Simulation summary

formula & symmetry & case & method & remark & result \\
\hline
PdTi$_6$Se$_2$ & P-62m & same cell size and shape as Zr$_6$PdSe$_2$ & hybrid DFT (HSE06) & - & theoretical energy band gap 0.00 eV \\
MgMnCu2N & P4/mmm & - & hybrid DFT (HSE06) & not the ground state & theoretical energy band gap 0.00 eV \\
Al$_3$TaTi$_2$ & Cmmm & - & optB88-vdW & doubtful: it includes the strain energy of another functional's geometry & E$_{form}$ -0.34 eV atom⁻¹ \\
InB3N4 & Cm & - & rev-vdW-DF2 & doubtful: the gap is so narrow that the bands may be inverted & effective mass of electrons 0.26 m_e \\
Mg2Y2MnS6 & C2/m & - & PBEsol+DMFT & - & max. long-lived d moment (PM state) 4.778 Bohr magnetons; largest instantaneous d-shell moment m$_{inst}$ 4.801 Bohr magnetons \\
InCu$_2$AgPd$_2$ & P-6m2 & at 12 gigapascals & DFT (r2SCAN) & - & cell parameter a 4.277 Å; length of lattice vector c 5.360 Å; crystallographic density D$_x$ 11.00 g cm⁻³; mean nearest-neighbor separation 2.539 Å; shortest In–neighbor distance in the first coordination shell 2.469 Å; longest In bond length in the first coordination shell 2.810 Å \\
hexagonal La2O2S & P-3m1 & +4.5% biaxial strain in the (0001) plane & DFT-PBEsol & - & lowest q = 0 optical phonon frequency ν$_{opt}$ (minus sign if imaginary) 99.51 1/cm \\
GaAl3As2P2 & Pm & -1.5% uniaxial strain along [010] & DFT (r2SCAN) & - & longest Al bond length in the first coordination shell 2.453 Å; average lateral strain 0.349 % \\